First-principles data

compound  space group  system  functional  remark  result
Ca2ScAgS4  P2/m  +2.4% uniaxial strain along [100], other dimensions held  MACE-MPA-0 (machine-learned potential)  -  strain energy 3.749 meV atom⁻¹; uniaxial stress (tension positive) 2.304 GPa
CuAu-type NbIr  -  -2.4% biaxial strain in the (100) plane  DFT (PBEsol)  doubtful  strain energy 32.63 meV atom⁻¹
rocksalt SnSe  Fm-3m  +1.5% biaxial strain in the (111) plane  revM06  -  strain energy 1.180 meV atom⁻¹; ⟨σ_∥⟩ (tension positive) 0.947 GPa
β-tridymite SiO2  P63/mmc  +2.25% shear strain between [11-20] and [0001]  BKS (force field)  -  strain energy 1.257 meV atom⁻¹; shear stress 1.057 GPa
Fe₄Si₃Ge₃  C222  -0.75% uniaxial strain along [001]  r2SCAN meta-GGA  -  strain energy 0.573 meV atom⁻¹; uniaxial stress (tension positive) -1.885 GPa
Cu₄Zn₂SiGeSe₆Te₂  Pm  +1.8% shear strain between [010] and [100]  PET-MAD-S 1.6 (machine-learned potential)  -  strain energy 0.717 meV atom⁻¹; shear stress 0.567 GPa
InGa2Al2P5  I-4m2  -4.5% biaxial strain in the (001) plane, other dimensions held  GFN1-xTB (tight binding)  -  strain energy 50.90 meV atom⁻¹; ⟨σ_∥⟩ (tension positive) -8.866 GPa
Bi₃SbSe₂Te₄  Pm  +2% biaxial strain in the (010) plane  GFN1-xTB (tight binding)  -  strain energy 5.066 meV atom⁻¹; ⟨σ_∥⟩ (tension positive) 1.244 GPa
In₅As₃S₃  Pmm2  +3.6% biaxial strain in the (010) plane, other dimensions held  r2SCAN meta-GGA  -  strain energy 19.46 meV atom⁻¹; ⟨σ_∥⟩ (tension positive) 2.900 GPa
KNaBeGeCl₆  R3  +2% biaxial strain in the (0001) plane  PET-OMat-S+D3(BJ) (machine-learned potential)  -  strain energy 1.453 meV atom⁻¹; ⟨σ_∥⟩ (tension positive) 0.413 GPa
TiNb4C4  I4/m  -1% uniaxial strain along [110]  PET-MAD-S 1.6 (machine-learned potential)  -  strain energy 1.461 meV atom⁻¹; uniaxial stress (tension positive) -3.724 GPa
hafnium niobium oxide (Hf₃NbO₈)  Cmmm  +4.5% uniaxial strain along [010], other dimensions held  PET-MAD-S 1.6 (machine-learned potential)  -  strain energy 38.29 meV atom⁻¹; uniaxial stress (tension positive) 24.81 GPa
Mg₄Rh₂PtAu intermetallic  R-3m  -1% biaxial strain in the (0001) plane  PET-OMAD-S (machine-learned potential)  -  strain energy 2.470 meV atom⁻¹; ⟨σ_∥⟩ (tension positive) -2.650 GPa
strontium palladium oxide (SrPd₄O₈)  R-3m  +3% biaxial strain in the (0001) plane  BEEF-vdW  -  strain energy 15.90 meV atom⁻¹; ⟨σ_∥⟩ (tension positive) 5.317 GPa
Ba2AlNbO6  Fm-3m  -1% biaxial strain in the (111) plane  SevenNet-l3i5+D3(BJ) (machine-learned potential)  -  strain energy 3.010 meV atom⁻¹; ⟨σ_∥⟩ (tension positive) -3.807 GPa
Ba₃SSe₂  P-3m1  -1% biaxial strain in the (11-20) plane  DFT (PBEsol)  -  strain energy 1.871 meV atom⁻¹; ⟨σ_∥⟩ (tension positive) -0.820 GPa
La2AsPO8  I-4  -1% uniaxial strain along [100]  DFT (PBEsol)  -  strain energy 0.391 meV atom⁻¹; uniaxial stress (tension positive) -0.938 GPa
wurtzite InAs  P63mc  +3% uniaxial strain along [0001]  GFN1-xTB (tight binding)  -  strain energy 5.234 meV atom⁻¹; uniaxial stress (tension positive) 2.024 GPa
In3Ga2BSb6  P3m1  +2% biaxial strain in the (11-20) plane  DFT (PBEsol)  -  strain energy 6.333 meV atom⁻¹; ⟨σ_∥⟩ (tension positive) 1.872 GPa
Ti₃Ni₄Ge₂Si₂  Immm  +2% biaxial strain in the (001) plane  SevenNet-0 (machine-learned potential)  -  strain energy 8.764 meV atom⁻¹; ⟨σ_∥⟩ (tension positive) 5.245 GPa
Cs2NaYbCl6  Fm-3m  +2.4% biaxial strain in the (001) plane, other dimensions held  DFT (PBEsol)  4f levels left out  strain energy 4.495 meV atom⁻¹; ⟨σ_∥⟩ (tension positive) 1.068 GPa
GaAl₃SbAs₃  P3m1  +2.4% biaxial strain in the (0001) plane  GFN1-xTB (tight binding)  -  strain energy 10.15 meV atom⁻¹; ⟨σ_∥⟩ (tension positive) 2.809 GPa
CdHg₄SeTe₄  Imm2  -1% biaxial strain in the (001) plane  DFT (PBEsol)  -  strain energy 0.829 meV atom⁻¹; ⟨σ_∥⟩ (tension positive) -0.403 GPa
fergusonite YNbO4  C2/c  -2.25% biaxial strain in the (010) plane  CHGNet 0.3.0 (machine-learned potential)  -  strain energy 10.94 meV atom⁻¹; ⟨σ_∥⟩ (tension positive) -6.166 GPa